Computed values

At the AM05 level, CaPbTi2O6 [P4/mmm, no. 123] shows a theoretical band gap of 1.9 eV.
According to GGA-PBEsol, a 2D slab of HfSSe has an ionization potential of 5.7 eV.